First-principles data

crystal	symmetry	system	theory	theoretical band gap [eV]
Hf4FePt	P4/mcc, #124	(101) slab, 6.3 Å slab	HSE	0.0
Ir3Te2	R32, #155	-	HSE	0.0
Au4Ag	C2/m, #12	(110) slab, 3.4 Å slab	rMS-RPBEl	0.0
HfTeSe4	C2/m	sheet, 1 layer	HSE06+D3	1.5
NbW4Mo	Cmm2, #35	(010) slab, 13.4 Å slab	HISS	0.0
MgSc4Ag	-	(101) film, around 13 Å in thickness	HSE	0.0
BaSb	P-1, #2	-	rMS-RPBEl	0.0
ordered Ga0.5Al0.25In0.25Te0.375Se0.125S0.5	Cm, #8	-	HSE06+D3(BJ)	1.3